First-principles data

[DFT (PBEsol)] Zn3Cd4S6Se (#160), neutral interstitial cadmium, 42-site supercell: calculated widest band gap in the vicinity of the Fermi level = 0.675 eV, calculated highest occupied to lowest unoccupied eigenvalue gap = 0.675 eV
[HSE06 hybrid DFT] Zn2CdS2Te (#156): calculated widest band gap in the vicinity of the Fermi level = 1.208 eV, calculated highest occupied to lowest unoccupied eigenvalue gap = 1.208 eV